Task: estimate the rev-vdW-DF2 result for the band of the Si-O stretch of O bonded to Hf and Si (mixed with the Hf-O stretch of O bonded to Hf and Si; one mode per cell) at the reacting site after the step O-HfCl3* + H → O-HfCl2* + HCl (earlier: HfCl4 binds at O-H and loses Cl as HCl) on α-cristobalite SiO2(101) with 4.9 single silanols per nm² (1.6 nm² cell) (remark: the product may have lower forms).
Answer: average length of the bonds undergoing the stretching vibration 1.622 Å